Computed values

compound & symmetry & functional & hydrogenic donor ionization energy ED [meV] & orbit radius of a donor electron in the hydrogenic model [Å] & static dielectric constant for point-charge screening \\
\hline
Pb₂CdS₃ & P2₁/m, monoclinic & r²SCAN+rVV10 & 1.1 & 85.4 & 73.2 \\
GaAlSe₃ & Cm, monoclinic & r2SCAN & 40.5 & 19.9 & 9.0 \\
Na4Mg3CdH12 & P21/c & r2SCAN & 37.71 & 13.6 & 14.0 \\
AcZrO₂N & Pc, monoclinic & r2SCAN & 5.2 & 25.4 & 55.2 \\